Crystal, Space group, Method, Result
Al4Ga2Ca, "P42/mnm, no. 136", r2SCAN, volume 18.8 Å^3/atom
VSn2Sr3O9, "C2/m, no. 12", r2SCAN+U, magnitude of the spin contribution to the vanadium magnetic moment in the presence of SOC 0.78 Bohr magnetons
PtCoSr2O6, "P21/c, no. 14", r2SCAN+U, average Bader volume of Sr 15.4 Å^3; average Bader volume of Co 7.5 Å^3; average Bader volume of Pt 11.4 Å^3; average Bader volume of O 12.0 Å^3
ZrTlLiCl6, "P-31c, no. 163", r2SCAN+rVV10 shifted to the HSE06 gap, optical absorption edge at 1 μm⁻¹ (direct transitions only) 4.07 eV; calculated onset–gap separation (E_onset − E_gap) 0.31 eV; optical absorption edge at 10 μm⁻¹ (direct transitions only) 4.18 eV; direct-transition absorption coefficient α(589 nm) 0.00 per μm; maximum theoretical PV efficiency for a 0.5-micrometer-thick absorber (direct absorption only) 0.0 %